Simulation summary

Calculations on SnCu₂Co (space group P4mm) with PET-OMat-S (machine-learned potential) yield a lowest optical phonon at the zone centre (negative if imaginary) of 99.60 cm⁻¹.

Calculations on hcp Hf (space group P6₃/mmc) with PBEsol yield a lowest optical phonon at the zone centre (negative if imaginary) of 79.82 cm⁻¹.

Calculations on NbTaAs₂ (space group Imm2) (+1% biaxial strain in (001), no Poisson relaxation) with PET-OMat-S (machine-learned potential) yield a lowest optical phonon at the zone centre (negative if imaginary) of 128.2 cm⁻¹.

Calculations on cubic TiSrO₃ ([111] axis strained uniaxially by +0.5%) with LDA (remark: doubtful) yield a lowest optical phonon at the zone centre (negative if imaginary) of -57.65 cm⁻¹.

With r²SCAN, we obtain for TiSi₃O₈ (space group C2/m) (at the lattice parameters of GeSi₃O₈) a lowest optical phonon at the zone centre (negative if imaginary) of 152.8 cm⁻¹, a mean electronic relative permittivity of 4.145 and a long-wavelength refractive index (mean over directions) of 2.036.

Calculations on PtPd₄Fe₃ (space group I4/mmm) with EAM (force field) yield a lowest optical phonon at the zone centre (negative if imaginary) of 103.4 cm⁻¹.

Calculations on CaPbTi2O6 (space group Pmm2) with SevenNet-0 (machine-learned potential) (remark: doubtful: it relaxed to a cell whose proportions differ from the given one's by over 8%) yield a lowest optical phonon at the zone centre (negative if imaginary) of 76.32 cm⁻¹.

Calculations on LiNaClBr (space group R3m) with PBE yield a lowest optical phonon at the zone centre (negative if imaginary) of 78.81 cm⁻¹, a mean electronic relative permittivity of 2.900, a long-wavelength refractive index (mean over directions) of 1.703 and a birefringence (extraordinary less ordinary index) of -0.009.

Calculations on TiTaC2 (space group Pmmn) (+4.5% shear strain between [001] and [100]) with PET-MAD-S 1.6 (machine-learned potential) yield a lowest optical phonon at the zone centre (negative if imaginary) of 100.6 cm⁻¹.

Calculations on a sheet of MnF2 with PBE yield a lowest optical phonon at the zone centre (negative if imaginary) of 230.9 cm⁻¹.

With PBEsol, we obtain for Li2NiH4 (space group I4/mmm) a lowest optical phonon at the zone centre (negative if imaginary) of 250.0 cm⁻¹.

With PET-OMat-S (machine-learned potential), we obtain for PbBaH₄ (space group P6̄m2) a lowest optical phonon at the zone centre (negative if imaginary) of -501.3 cm⁻¹.

Calculations on delta1-MoN (-3% biaxial strain in (101̄0), no Poisson relaxation) with SevenNet-0 (machine-learned potential) yield a lowest optical phonon at the zone centre (negative if imaginary) of 321.5 cm⁻¹.

With PET-OMAD-S (machine-learned potential), we obtain for SnGe₄Se₃Te₂ (space group R3m) a lowest optical phonon at the zone centre (negative if imaginary) of 39.10 cm⁻¹.

Calculations on Ge₃Si (space group P6̄m2) ([0001] axis strained uniaxially by +3%) with GFN1-xTB (tight binding) yield a lowest optical phonon at the zone centre (negative if imaginary) of 46.00 cm⁻¹.

Calculations on a two-dimensional crystal of NbSe₂ (strained +1.5% along both in-plane axes) with GFN1-xTB (tight binding) yield a lowest optical phonon at the zone centre (negative if imaginary) of 108.3 cm⁻¹.

With PBE, we obtain for InSc₃N₄ (space group C2/m) (+2.25% biaxial strain in (001), no Poisson relaxation) a lowest optical phonon at the zone centre (negative if imaginary) of 108.8 cm⁻¹, a mean electronic relative permittivity of 9.842 and a long-wavelength refractive index (mean over directions) of 3.137.

With PBEsol, we obtain for rhombohedral GeTe (biaxially strained by -1% in the (0001) plane) a lowest optical phonon at the zone centre (negative if imaginary) of 85.03 cm⁻¹.

With PET-OMat-S+D3(BJ) (machine-learned potential), we obtain for GaCoNa₂O₄ (space group C2/m) a lowest optical phonon at the zone centre (negative if imaginary) of 181.7 cm⁻¹.

Calculations on GeSnO3 (space group Amm2) with MACE-MPA-0 (machine-learned potential) yield a lowest optical phonon at the zone centre (negative if imaginary) of -238.8 cm⁻¹.

With PET-OMat-S (machine-learned potential), we obtain for Al₃InSb₄ (space group R3m) (at the lattice parameters of InGa₃Sb₄) a lowest optical phonon at the zone centre (negative if imaginary) of 31.06 cm⁻¹.

With PET-OMat-S (machine-learned potential), we obtain for hexagonal diamond Si ([11̄00] axis strained uniaxially by -0.5%) a lowest optical phonon at the zone centre (negative if imaginary) of 116.7 cm⁻¹.

With MACE-MPA-0 (machine-learned potential), we obtain for KBiHf2S6 (space group P4/mmm) a lowest optical phonon at the zone centre (negative if imaginary) of -110.6 cm⁻¹.

Calculations on L10 NiFe (space group P4/mmm) (+1.5% uniaxial strain along [001]) with EAM (force field) yield a lowest optical phonon at the zone centre (negative if imaginary) of 358.3 cm⁻¹.

Calculations on tetragonal ZrOS ([110] axis strained uniaxially by +3%) with PBEsol yield a lowest optical phonon at the zone centre (negative if imaginary) of 162.5 cm⁻¹.

With rVV10, we obtain for AlB3N2As2 (space group Pmm2) a lowest optical phonon at the zone centre (negative if imaginary) of -207.0 cm⁻¹.

With MACE-MPA-0 (machine-learned potential), we obtain for Sn₂GeSi (space group P4̄m2) (biaxially strained by -1% in the (001) plane) a lowest optical phonon at the zone centre (negative if imaginary) of 66.94 cm⁻¹.

With GFN1-xTB (tight binding), we obtain for GeSi₃ (space group Pmc2₁) (applied [001]–[100] shear of +4.5%) a lowest optical phonon at the zone centre (negative if imaginary) of 64.46 cm⁻¹.

Calculations on ScNbS4 (space group I-4) with MACE-MPA-0 (machine-learned potential) yield a lowest optical phonon at the zone centre (negative if imaginary) of 73.79 cm⁻¹.

Calculations on Hg₆PAs (space group P6̄m2) with PET-OMAD-S (machine-learned potential) yield a lowest optical phonon at the zone centre (negative if imaginary) of -105.7 cm⁻¹.

With LDA, we obtain for YHF (space group F4̄3m) (at a pressure of 12 GPa) (remark: doubtful) a lowest optical phonon at the zone centre (negative if imaginary) of 385.2 cm⁻¹.

Calculations on NbH (space group I4/mmm) (+1.5% biaxial strain in (001), no Poisson relaxation) with PBEsol yield a lowest optical phonon at the zone centre (negative if imaginary) of -351.4 cm⁻¹.